Simulation summary

Formula & System & Method & Hole effective mass m$_{h}$* harmonically averaged over directions [m_e] & max. atomic spin moment m$_{s}$ [Bohr magnetons] \\
\hline
MnBiSbTe$_{4}$ & ultrathin sheet, ε$_{biax}$ = +2.4% in plane & r2SCAN+rVV10 & 0.302 & 4.378 \\